PBE0-D3(BJ)//ωB97X-D3(BJ) predicts that gaseous Mo(NtBu)(NMe2) (name: (tert-butylimido)(dimethylamido)molybdenum) (remark: not checked against measurements; an electronic state is unsure) has a vertical ionization potential of 6.89 eV.

B2GP-PLYP-D3(BJ)//ωB97X-D3(BJ) predicts that gaseous Mo(EtCp)2H2 (name: bis(ethylcyclopentadienyl)dihydridomolybdenum) (remark: not checked against measurements) has a vertical ionization potential of 6.19 eV and an adiabatic ionization energy of 6.01 eV.

r2SCAN-D4//ωB97X-D3(BJ) gives gaseous TeH(iPr) (name: hydrido(isopropyl)tellurium) (remark: not checked against measurements) a vertical ionization potential of 8.05 eV, an adiabatic ionization energy of 7.99 eV, an adiabatic electron affinity EA_ad (anion fragments into a weakly bound complex) of 0.34 eV and a VDE (fragmented anion, loosely held together) of 2.04 eV.

B2GP-PLYP-D3(BJ)//ωB97X-D3(BJ) gives gaseous TeCl(SMe) (name: chloro(methanethiolato)tellurium) (remark: not checked against measurements) a vertical ionization potential of 8.50 eV, an adiabatic ionization energy of 8.24 eV, an EA (vertical) of 0.50 eV, an adiabatic electron affinity (AEA) of 1.84 eV and a negative-ion vertical detachment energy of 3.20 eV.

B2GP-PLYP-D3(BJ)//ωB97X-D3(BJ) predicts that gaseous B(CO) (name: carbonylboron) (remark: not checked against measurements) has a vertical ionization potential of 9.68 eV, an adiabatic ionization energy of 8.63 eV, an EA (vertical) of 1.57 eV, an adiabatic electron affinity (AEA) of 1.71 eV and a negative-ion vertical detachment energy of 1.78 eV.

r2SCAN-D4//ωB97X-D3(BJ) predicts that gaseous IrF(CO) (name: carbonylfluoroiridium) (remark: not checked against measurements) has a vertical ionization potential of 10.09 eV, an adiabatic ionization energy of 9.70 eV, an EA (vertical) of 2.88 eV, an adiabatic electron affinity (AEA) of 3.07 eV and a negative-ion vertical detachment energy of 3.17 eV.

ωB97M-V//ωB97X-D3(BJ) gives gaseous BCl2(NHMe) (name: dichloro(methylamino)borane) a vertical ionization potential of 10.14 eV.

PBE0-D3(BJ)//ωB97X-D3(BJ) predicts that gaseous SnHCl3 (name: trichlorohydridotin) (remark: not checked against measurements) has a vertical ionization potential of 11.37 eV, an adiabatic ionization energy of 10.78 eV, an EA (vertical) of 0.54 eV, an adiabatic electron affinity (AEA) of 1.92 eV and a negative-ion vertical detachment energy of 3.24 eV.

ωB97M-V//ωB97X-D3(BJ) predicts that gaseous YCl2(OEt) (name: dichloro(ethoxo)yttrium) (remark: not checked against measurements) has a vertical ionization potential of 10.38 eV, an adiabatic ionization energy of 9.52 eV, an EA (vertical) of 0.82 eV, an adiabatic electron affinity (AEA) of 1.00 eV and a negative-ion vertical detachment energy of 1.19 eV.

PBE0-D3(BJ)//ωB97X-D3(BJ) gives gaseous Fe(C4H6)(CO)3 (name: (butadiene)tricarbonyliron) (remark: not checked against measurements) a vertical ionization potential of 8.05 eV and an adiabatic ionization energy of 7.49 eV.

ωB97M-V//ωB97X-D3(BJ) predicts that gaseous Ge(NH2)3 (name: triamidogermanium) (remark: not checked against measurements) has a vertical ionization potential of 7.31 eV, an adiabatic ionization energy of 6.03 eV, an EA (vertical) of 0.80 eV, an adiabatic electron affinity (AEA) of 1.54 eV and a negative-ion vertical detachment energy of 2.07 eV.

B2GP-PLYP-D3(BJ)//ωB97X-D3(BJ) gives gaseous CI3 (name: triiodomethyl radical) (remark: not checked against measurements) a vertical ionization potential of 7.34 eV, an EA (vertical) of 1.26 eV, an adiabatic electron affinity (AEA) of 2.38 eV and a negative-ion vertical detachment energy of 3.07 eV.

r2SCAN-D4//ωB97X-D3(BJ) predicts that gaseous SiF3(NHMe) (name: trifluoro(methylamino)silane) (remark: not checked against measurements) has a vertical ionization potential of 10.01 eV and an adiabatic ionization energy of 9.36 eV.

ωB97M-V//ωB97X-D3(BJ) predicts that gaseous Hf(tBu)Cl3 (name: (tert-butyl)trichlorohafnium) (remark: not checked against measurements) has a vertical ionization potential of 9.00 eV, an adiabatic ionization energy of 8.21 eV, an EA (vertical) of 0.22 eV, an adiabatic electron affinity (AEA) of 0.77 eV and a negative-ion vertical detachment energy of 1.78 eV.

ωB97M-V//ωB97X-D3(BJ) gives gaseous RuO (name: ruthenium monoxide) a vertical ionization potential of 8.41 eV.

PBE0-D3(BJ)//ωB97X-D3(BJ) predicts that gaseous HfCp2(OMe) (name: bis(cyclopentadienyl)(methoxo)hafnium) (remark: not checked against measurements) has a vertical ionization potential of 5.50 eV and an adiabatic ionization energy of 5.42 eV.

ωB97M-V//ωB97X-D3(BJ) predicts that gaseous Ga(EtCp) (name: (ethylcyclopentadienyl)gallium) (remark: not checked against measurements) has a vertical ionization potential of 8.38 eV and an adiabatic ionization energy of 7.80 eV.

CCSD(T)//ωB97X-D3(BJ) predicts that gaseous TeOF (name: fluorooxotellurium) (remark: not checked against measurements) has a vertical ionization potential of 9.25 eV, an adiabatic ionization energy of 9.25 eV, an EA (vertical) of 1.77 eV and a negative-ion vertical detachment energy of 2.06 eV.

PBE0-D3(BJ)//ωB97X-D3(BJ) predicts that gaseous Zr(OtBu)3 (name: tris(tert-butoxo)zirconium) (remark: not checked against measurements) has a vertical ionization potential of 5.79 eV, an adiabatic ionization energy of 5.50 eV, an EA (vertical) of 0.16 eV, an adiabatic electron affinity (AEA) of 0.24 eV and a negative-ion vertical detachment energy of 0.26 eV.

r2SCAN-D4//ωB97X-D3(BJ) gives gaseous Ti(NHMe)4 (name: tetrakis(methylamido)titanium) (remark: not checked against measurements) a vertical ionization potential of 7.35 eV, an adiabatic ionization energy of 6.88 eV, an adiabatic electron affinity (AEA) of 0.01 eV and a negative-ion vertical detachment energy of 0.45 eV.

ωB97M-V//ωB97X-D3(BJ) gives gaseous ZrEtCl3 (name: trichloro(ethyl)zirconium) (remark: not checked against measurements) a vertical ionization potential of 9.83 eV, an adiabatic ionization energy of 8.97 eV, an EA (vertical) of 0.67 eV, an adiabatic electron affinity (AEA) of 1.25 eV and a negative-ion vertical detachment energy of 1.83 eV.

ωB97M-V//ωB97X-D3(BJ) predicts that gaseous [InCl3]2 (name: indium trichloride dimer) (remark: not checked against measurements) has a vertical ionization potential of 11.82 eV, an adiabatic ionization energy of 10.29 eV, an EA (vertical) of 1.24 eV, an adiabatic electron affinity (AEA) of 2.78 eV and a negative-ion vertical detachment energy of 4.45 eV.

CCSD(T)//ωB97X-D3(BJ) gives gaseous Si(OEt) (name: ethoxosilicon) (remark: not checked against measurements) a vertical ionization potential of 6.61 eV, an adiabatic ionization energy of 6.09 eV, an EA (vertical) of 0.30 eV, an adiabatic electron affinity (AEA) of 0.44 eV and a negative-ion vertical detachment energy of 0.57 eV.

CCSD(T)//ωB97X-D3(BJ) predicts that gaseous Si(SiCl3)Cl (name: chloro(trichlorosilyl)silicon) has a vertical ionization potential of 9.04 eV and an adiabatic ionization energy of 8.55 eV.